Crystal & Theory & Remark & Result \\
\hline
Fe_1 on clean TiC(100) & rev-vdW-DF2 & the same calculation in r2SCAN+rVV10 missed its lab check on barriers & lowest-barrier direction's hop activation energy 0.284 eV \\
single Co adatom on the Cu(100) surface alloy with 25 at.% Pd in the outermost layer & r²SCAN+rVV10 & not checked against measurements; the added element's arrangement is assumed & lowest-barrier direction's hop activation energy 0.643 eV; activation barrier for atomic exchange between the adatom and the surface layer 0.916 eV \\
one Co adatom on monolayer WS$_{2}$ stretched biaxially by 1.5% & rev-vdW-DF2 & the same calculation in r2SCAN+rVV10 missed its lab check on barriers & lowest-barrier direction's hop activation energy 0.846 eV \\
a single Mn adatom on Mo(110) under 1.5% of biaxial compression & r²SCAN+rVV10 & not checked against measurements & lowest-barrier direction's hop activation energy 0.266 eV \\
single F atom adsorbed on Au(100) & DFT-PBEsol & the same calculation in r2SCAN+rVV10 missed its lab check on barriers & lowest-barrier direction's hop activation energy 0.161 eV \\
H_1 on monolayer MoTe$_{2}$ & HSE06//r²SCAN+rVV10 & the same calculation in r2SCAN+rVV10 missed its lab check on barriers; the program warned about an electronic state & lowest-barrier direction's hop activation energy 0.951 eV \\
adsorbed Nb monomer on ML 1T-HfS$_{2}$ & HSE06//r²SCAN+rVV10 & the same calculation in r2SCAN+rVV10 missed its lab check on barriers; may depend on the cell and k-mesh & lowest-barrier direction's hop activation energy 1.382 eV \\
single Cu adatom on the Al(111) surface alloy with 25 at.% Ni in the outermost layer & RPBE & not checked against measurements; the adatom is only metastable, as it can enter the surface; the search for paths was incomplete; a lower route may have been missed; a lower site may have been missed; the adatom is metastable, as it's lower once it enters or rearranges the surface; the clean slab's structure differs between functionals; the added element's arrangement is assumed & lowest-barrier direction's hop activation energy 1.550 eV; hopping diffusion barrier along the second easiest direction 1.550 eV \\